First-principles data

1. La2Te5 in Cmcm: r2SCAN+rVV10 average QTAIM atomic volume of La 22.4 Å³, average QTAIM atomic volume of Te 36.0 Å³
2. Au2GaInY in P4/nmm: DFT (r2SCAN) average QTAIM atomic volume of Y 17.2 Å³, average QTAIM atomic volume of Au 26.1 Å³, average QTAIM atomic volume of In 20.7 Å³, average QTAIM atomic volume of Ga 15.2 Å³